Calculated properties

compound	system	measured	method	calculated smallest direct gap [eV]	energy relative to the unstrained cell [meV/atom]	uniaxial stress, positive in tension [GPa]
rhombohedral CdSnO3	under uniaxial strain of +2.4% in the [1-100] direction, other dimensions fixed	unstrained CdSnO3 (ilmenite, R-3): band gap = 3.07 eV	HSE06	2.727	6.242	6.298